* fluorinated monoclinic HfO2(-111) surface (18.3 F/nm²), C atom (bonded to 3 H and N; C-N 1.45 Å; one of 2 alike) of intact adsorbed Hf(NEtMe)4, coverage = 0.76/nm2: HSE06 ΔSCF on r²SCAN+rVV10 geometries (remark: not checked against measurements; the surface is metastable, as it has a lower form; a bond of the surface opens) C 1s CLS referenced to C bonded to 3 H and N in free Hf(NMeEt)4, average of 4 like atoms 1.19 eV
* a-In-Zn-O (cation ratio In:Zn = 5:1), In atom (bonded to 5 O; to 6 O without the defect; 2.45 Å from the defect) at an O vacancy (charge +2; the missing O was bonded to 2 In and 1 Zn; nearest metals Zn at 2.3 Å, In at 2.3 Å, In at 2.5 Å, Zn at 3.0 Å and Zn at 3.1 Å): LAK on r²SCAN geometries (remark: such values missed their lab check, which had only other elements; a learned potential made the glass; the sign means little, as η is near 1) ¹¹⁵In C_Q -255 MHz
* (2×1)-reconstructed Si(100) surface with each dimer atom capped by a single H, band of the C-C stretch of CH bonded to two C and Ru (mixed with the bend of CH bonded to two C and Ru; the higher in wavenumber of 2 such; 2 modes per cell) at the reacting site after the step Si-H* + RuCp2 → Si-Ru(C5H5)* + CpH, simulation cell of 1.2 nm²: PBEsol (remark: not checked against measurements; the product may have lower forms) infrared band strength per cell for out-of-plane polarisation 0.9 km/mol
* gas-phase dissociative ionization e⁻ + PMe2(NiPr2) → PMe(NiPr2)⁺ + CH3 + 2 e⁻: B2GP-PLYP-D3(BJ)//ωB97X-D3(BJ) (remark: not checked against measurements) thermochemical reaction threshold ΔE(0 K) 8.74 eV
* HBr/hexagonal La2O3(0001) at 1.7 HBr nm⁻², from the clean surface, cell area 1.20 nm²: r²SCAN+rVV10 surface-modification-induced change in vacuum level relative to the electrostatic potential at the slab center 0.58 eV
* low-density a-InGaZnO4 model with ρ = 5.53 g·cm⁻³, O atom (neighbours Ga at 1.82 Å (which has 4 O), Ga at 1.89 Å (4 O), Zn at 1.97 Å (4 O)), sample 7, generated by quenching, no defect introduced, smeared by 1 eV, energy axis anchored to the peak position measured for ZnO: r²SCAN with half a core hole (remark: such values missed their lab check; a learned potential made the glass) O K-edge absorption threshold (taken at a cross-section of 0.25 Mb) 532.79 eV, centre of gravity of the oxygen K-edge X-ray absorption spectrum over 528–548 eV 538.96 eV, position of the only O K-edge absorption peak 535.6 eV
* hydroxylated (101) face of α-cristobalite SiO2 with 4.9 OH nm⁻² present as single silanols, band of the antisymmetric C-H stretch of CH2 bonded to C and Mo (one mode per cell) at the reacting site after the step O-MoCl4* + BEt3 → O-MoEtCl3* + BEt2Cl (earlier: MoCl5 binds at O-H and loses Cl as HCl), simulation cell of 1.6 nm²: r²SCAN+rVV10 (remark: such values missed their lab check in r2SCAN+rVV10; the product may have lower forms) harmonic frequency 3158 1/cm, anharmonic wavenumber estimated from a Morse potential 3030 1/cm, harmonic vibrational frequency upon H-to-D isotopic substitution 2346 1/cm
* amorphous oxide with a metal composition of In:Ga:Zn = 1:3:2, O atom (bonded to 1 In, 1 Ga and 1 Zn; 3.76 Å from the defect) at interstitial H (charge +1; as a hydroxyl; nearest metals Ga at 2.4 Å, Zn at 2.6 Å, In at 3.0 Å, Ga at 3.1 Å and Zn at 3.3 Å): r2SCAN (remark: not checked against measurements; a learned potential made the glass; without the cell's charged background, about 0.2 eV higher per unit of positive charge; with the core hole its sign may differ) O 1s XPS binding energy shift (initial-state approximation) referenced to the mean of all O sites in the defect-free film -0.15 eV, initial-state chemical shift of the O 1s XPS binding energy from the same atom's defect-free value -0.06 eV
* monoclinic HfO2(010) between Mo(110) electrodes with 5.6 more O per nm², O atom (bonded to 1 Mo at 2.01 Å and 2 Hf at 2.03 to 2.05 Å; 2.9 Å from the defect's centre; 1.9 Å into the monoclinic HfO2(010) from the electrode's outer plane) at N on O's site (1.7 Å into the monoclinic HfO2(010) from the electrode's outer plane) in a stack: r²SCAN ΔSCF (remark: atoms' shifts narrowly missed their lab check; one small model of the interface; the oxide's binding energies are probably too high) O 1s BE (vs. EF, calibrated to one measured line) 529.97 eV
* amorphous Ga-Zn oxide (Ga:Zn = 5:1), O atom (bonded to 3 Ga; 2.83 Å from the defect) at an O vacancy (charge 0; the missing O was bonded to 3 Ga; nearest metals Ga at 1.6 Å, Ga at 1.7 Å, Ga at 2.3 Å, Ga at 3.2 Å and Ga at 3.3 Å): r2SCAN (remark: not checked against measurements; a learned potential made the glass; includes a lasting rearrangement of the glass; with the core hole its sign may differ) O 1s XPS binding energy shift (initial-state approximation) referenced to the mean of all O sites in the defect-free film 0.34 eV, initial-state chemical shift of the O 1s XPS binding energy from the same atom's defect-free value -0.06 eV
* InAs(110) surface without adsorbates, reaction AlMe3 → AlMe2* + Me* (dissociative adsorption), surface supercell of 1.57 nm²: HSE06-D3(BJ)//r²SCAN+rVV10 (remark: not checked against measurements) precursor-state adsorption energy before reaction (negative = bound) -1.40 eV, energy of the product relative to the separated reactants -1.29 eV, product energy referenced to the separated reactants, at the energetically preferred site found -1.30 eV
* α-Al2O3 (R-3c), Ca on Al's site next to N on O's site, in its lowest form at each charge: DD-r²SCAN (remark: not checked against measurements) V_rel (q = 0) 14.3 Å^3, slope of the defect formation energy versus biaxial strain in the (001) plane (tensile positive) for charge state 0 -383 meV/%, dE_f/dε for uniaxial stress ∥ [100] (ε > 0 in tension, q = 0, min. over orientations) -214 meV/%, dE_f/dε for uniaxial stress ∥ [100] (ε > 0 in tension, q = 0, max. over orientations) -86 meV/%
* monoclinic ordered Sc0.125Al0.875N (Cm), Li_Sc center, ordered alloy: HSE06 (remark: the carriers may be the host's own; a charge may not be stable; the host's gap may be too narrow) transition level ε(+3/+1) measured from the VBM 0.41 eV, transition level ε(+3/+1) measured down from the CBM 4.94 eV, transition level ε(+1/0) measured from the VBM 0.76 eV, transition level ε(+1/0) measured down from the CBM 4.59 eV
* interstitial F beneath the mixed Si/Ti-terminated (131) surface of C54 TiSi2, axes a < b < c, the most weakly bound atom of an adsorbed layer of 5.4 F atoms/nm² (4 per cell), with the others left on the surface, most stable site 2.15 to 4.3 Å deep: BEEF-vdW on rescaled rev-vdW-DF2 geometries (remark: the same calculation in rev-vdW-DF2 missed its lab check on pure metals; metastable, as a structure with a displaced host atom lies lower) ΔE relative to on-surface F 3.25 eV
* gas-phase dissociative ionization e⁻ + Fe(dmbd) → Fe + dmbd⁺ + 2 e⁻, dmbd: 2,3-dimethylbutadiene: CCSD(T)//ωB97X-D3(BJ) (remark: not checked against measurements) thermochemical reaction threshold ΔE(0 K) 9.56 eV
* amorphous oxide with a metal composition of In:Ga:Zn = 2:1:1, Zn atom (neighbours O at 1.89, 1.91 and 2.06 Å; H at 1.66 Å; nearest metal In at 2.88 Å; 1.66 Å from the defect) at an O vacancy with one H 3.4 Å away (charge -1; as H on metal; the missing O was bonded to 3 In and 1 Zn; the metals nearest to the vacant site are Ga at 1.6 Å, In at 1.7 Å, In at 2.4 Å, Zn at 3.0 Å and In at 3.6 Å): r2SCAN (remark: such values missed their lab check; a learned potential made the glass; metals trap two of the electrons, and in HSE06 such forms are almost never as stable as charge +1) C_Q(⁶⁷Zn) -24.7 MHz, η (EFG) 0.70